First-principles data

r2SCAN+rVV10 predicts that a free-standing (010) slab of polar orthorhombic (Pca21) ZrO2 with 5 cation layers (polar axis c, bare) (remark: not checked against measurements; it may have no barrier to the lower form; only metastable) has an interlayer separation Δz between cation planes 4 and 5 (plane 1 on the higher-vacuum-level side) of 2.283 angstrom.